{"formula": "Mg2Zn5O7", "sg": "No. 160", "xc": "HISS", "calculated bandgap energy [eV]": 3.70}
{"formula": "CaMgTl2BrCl5", "sg": "P1", "case": "at 2 GPa", "xc": "DD-r2SCANH", "calculated bandgap energy [eV]": 5.59}
{"formula": "ordered Mg0.5Cd0.5Se0.25Te0.75", "sg": "No. 38", "xc": "N12-SX", "calculated bandgap energy [eV]": 2.12}
{"formula": "BaSbAsO6", "sg": "P312", "case": "at 8 GPa", "xc": "DD-r2SCANH", "calculated bandgap energy [eV]": 7.02}
{"formula": "Mn2RuSi", "sg": "No. 216", "xc": "HISS", "calculated bandgap energy [eV]": 0.00}
{"formula": "WPtCu", "sg": "No. 129", "case": "+2% biaxial strain in the (110) plane", "xc": "HSE06", "calculated bandgap energy [eV]": 0.00}
{"formula": "Cs2Hg3Ti2S8", "sg": "No. 2", "xc": "HSE12s", "calculated bandgap energy [eV]": 2.90}
{"formula": "InGa5As6", "sg": "No. 157", "case": "+1.5% uniaxial strain along [11-20]", "xc": "r2SCAN", "calculated bandgap energy [eV]": 0.57}